formula; symmetry; functional; resistivity times mean free path along worst axis [×10⁻¹⁶ Ω m²]
SrIr2GaSi; P4/nmm, tetragonal; r2SCAN; 24.1